First-principles data

| crystal | symmetry | case | theory | result |
|---|---|---|---|---|
| AlB₂N₃ | #115 | at a pressure of 3 GPa | DFT (PBEsol) | lowest ω_opt(Γ) (< 0 if imaginary) 187.3 cm-1 |
| SnNbS3Se | P3m1 | - | HSE06 hybrid DFT | calculated Eg 0.00 eV |